{"formula": "SnAlBa6Sb", "sg": "P-6", "xc": "r2SCAN-L", "remark": "doubtful: it includes the strain energy of another functional's geometry", "E_form [eV/atom]": -0.64}
{"formula": "SnPb5S3Te3", "sg": "P3m1", "xc": "SevenNet-l3i5 (machine-learned potential)", "E_form [eV/atom]": -0.44}
{"formula": "GaPt8Ge2", "sg": "Immm", "xc": "HSE06", "E_form [eV/atom]": -0.49}
{"formula": "TiNb2HfO8", "sg": "P2/m", "xc": "r2SCAN", "E_form [eV/atom]": -3.20}